## Nb<sub>3</sub>Mo<sub>3</sub>AlSi (space group R3, #146)
r2SCAN results
net spin moment: 0.00 μB per atom

## PrAuO<sub>2</sub> (space group R-3m, #166)
r2SCAN+rVV10 results
ΔE<sub>f</sub>: -2.26 eV/atom

## Ba<sub>3</sub>Bi<sub>4</sub>O<sub>12</sub> (space group Im-3, #204), (301) facet
PBEsol results
surface energy: 0.76 J m⁻²

## ZnSi<sub>2</sub>PN<sub>5</sub> (space group Cm, #8)
HSE06 results
computed bandgap: 4.08 eV

## MgGaAlSiN<sub>4</sub> (space group I-4, #82), temperature: 300
Boltzmann equation in the hybrid HSE06 results
directionally averaged HSE06 κ<sub>L</sub> at 300 K: 70.5 W m-1 K-1
κ<sub>L</sub> along the lowest-κ direction at 300 K (HSE06, BTE): 68.19 W m-1 K-1
lattice thermal conductivity anisotropy ratio κ<sub>max</sub>/κ<sub>min</sub> at 300 K (BTE, HSE06): 1.05
mean ratio of phonon linewidth to phonon frequency at 300 K from the Boltzmann equation with HSE06 force constants: 0.32 %
coherence fraction κ<sub>C</sub>/κ<sub>L</sub> at 300 K (HSE06, BTE): 0.13 %

## TiVTc<sub>2</sub> (space group Fm-3m, #225)
r2SCAN results
phonon-limited resistivity at 300 K along the most conductive direction (r2SCAN): 9.04 μΩ·cm
resistivity anisotropy ρ<sub>max</sub>/ρ<sub>min</sub> (r2SCAN): 1.00
phonon-limited resistivity at 77 K from the Ziman formula (r2SCAN): 0.87 μΩ·cm
r2SCAN relative temperature coefficient of the electron-phonon resistivity, d(ln ρ)/dT, at 300 K: 0.390 % per K
Drude momentum relaxation time at T = 300 K calculated with r²SCAN: 11.6 fs
intraband plasma energy at the r2SCAN level: 6.83 eV

## Cr<sub>2</sub>SiO<sub>5</sub> (space group P-1, #2)
r2SCAN results
remark: the crystal is unstable
energy release (−ΔE) for reaction with water ice: 0.32 eV per molecule

## LiY<sub>2</sub>TaO<sub>6</sub> (space group P2<sub>1</sub>/c, #14)
r2SCAN with the gap of HSE06, with independent particles results
maximum principal long-wavelength index of refraction: 2.01
effective single-oscillator energy: 10.0 eV